Simulation summary

Compound  Symmetry  System  Functional  Result
LaMgSn2  I-42m  -  r2SCAN  √⟨u²⟩ per Cartesian component for La at 298 K 0.089 Å; √⟨u²⟩ per Cartesian component for Mg at 298 K 0.141 Å; √⟨u²⟩ per Cartesian component for Sn at 298 K 0.104 Å
orthorhombic ordered Mg0.5Cd0.5Te  #26  hole-type charge carriers  HSE06 + spin-orbit coupling  S at carrier concentration 1e+18 cm⁻³ and T = 900 K 656 μV K⁻¹; S at carrier concentration 1e+19 cm⁻³ and T = 900 K 458 μV K⁻¹; S at carrier concentration 1e+20 cm⁻³ and T = 900 K 265 μV K⁻¹; S at carrier concentration 1e+21 cm⁻³ and T = 900 K 98 μV K⁻¹